Task: estimate the r2SCAN+rVV10 result for Ba₂LiAuAs₂ in P-6m2 (-1% biaxial strain parallel to (10-10)).
Answer: average DOS within approximately ±0.2 eV of the Fermi level 0.021 states/eV per atom, E_strained − E_unstrained 1.731 meV atom⁻¹ and half-trace of the in-plane stress tensor (compression negative) -1.037 GPa

Q: What does SG4 give for Ti₂CdC MAX phase?
A: The average DOS within approximately ±0.2 eV of the Fermi level is 0.628 states/eV per atom.